Se substituting for Br (SeBr) in rhombohedral RbZn2BO3Br2 (R32, No. 155) (sublattice concentration 1/8) was studied in LDA, where its net spin magnetisation per cell equals 1 μ_B and its maximum local spin moment equals 0.916 μ_B. In substituting for Si (InSi) in hexagonal Fe6CSi2 (P-62m, No. 189) (sublattice concentration 1/6) was studied in HSE12s, where its net spin magnetisation per cell equals 57.99 μ_B and its maximum local spin moment equals 3.415 μ_B. Zn substituting for Pb (ZnPb) in α-lead dioxide (sublattice concentration 1/8) was studied in CAM-B3LYP (remark: doubtful: the moment doesn't fit the electron count, so bands are partly filled on this k-mesh), where its net spin magnetisation per cell equals 2.25 μ_B and its maximum local spin moment equals 0.510 μ_B. A neutral Ge monovacancy (VGe) in orthorhombic Ti3Pt3GeSi2 (Imm2, No. 44) (supercell of 36 atoms) was studied in BEEF-vdW (remark: doubtful: the moment doesn't fit the electron count, so bands are partly filled on this k-mesh), where its net spin magnetisation per cell equals 0.889 μ_B and its maximum local spin moment equals 0.161 μ_B. A neutral F monovacancy (VF) (2-fold site) in monoclinic thallium tetrafluoroaluminate (TlAlF4) (C2/c, No. 15) (supercell of 24 atoms) was studied in GGA-PBEsol, where its net spin magnetisation per cell equals 0.959 μ_B and its maximum local spin moment equals 0.032 μ_B. Within vdW-DF2, a neutral Al vacancy (site 3 of 3) in Al3B5N5P3 (Cm) (32-atom cell) (remark: doubtful: the moment doesn't fit the electron count, so bands are partly filled on this k-mesh) is found to have a net spin magnetisation per cell of 0.895 μ_B and a maximum local spin moment of 0.251 μ_B. Sn substituting for Sb (SnSb) (site 1 of 3) in rhombohedral In3Al2As2Sb3 (R3m, No. 160) (16.7% Sn substitution) was studied in GGA-PBEsol (remark: doubtful), where its net spin magnetisation per cell equals 0.273 μ_B and its maximum local spin moment equals 0.084 μ_B. In substituting for Sn (InSn) (next to 6 S) in trigonal Hf2Sn2S7Se (P3m1, No. 156) (sublattice concentration 1/6) was studied in LDA (remark: doubtful: the moment doesn't fit the electron count, so bands are partly filled on this k-mesh), where its net spin magnetisation per cell equals 0.823 μ_B and its maximum local spin moment equals 0.072 μ_B. Within HSE06, N substituting for O (N_O) (next to 1 Hf and 2 Nb) in orthorhombic HfNb2VO8 (Cmmm, No. 65) (sublattice concentration 1/16) is found to have a net spin magnetisation per cell of 5 μ_B and a maximum local spin moment of 1.929 μ_B. Within GGA-PBEsol, Hf substituting for W (HfW) in orthorhombic tungsten trioxide (Pbcn, No. 60) (sublattice concentration 1/8) (remark: doubtful: the moment doesn't fit the electron count, so bands are partly filled on this k-mesh) is found to have a net spin magnetisation per cell of 1.333 μ_B and a maximum local spin moment of 0.095 μ_B. A neutral Co-on-W antisite in WRh2Co (Ama2) (32-atom cell) was studied in HSE06 (remark: doubtful), where its net spin magnetisation per cell equals 14.93 μ_B. Within BEEF-vdW, neutral interstitial H (H_i) in trigonal Cs2LaLuS4 (P-3m1, No. 164) (supercell of 32 atoms) is found to have a net spin magnetisation per cell of 1 μ_B and a maximum local spin moment of 0.109 μ_B.